1. Ti10Sn6B (P-31m, no. 162): r²SCAN mean atomic volume 18.0 Å³ per atom
2. BaPt4Sn2 (I4/mcm, no. 140): r²SCAN mean atomic volume 21.1 Å³ per atom
3. LaIr3Si2 (Imma, no. 74): r²SCAN mean atomic volume 16.6 Å³ per atom
4. Sc4RuBi (C2/c, no. 15): r²SCAN mean atomic volume 23.6 Å³ per atom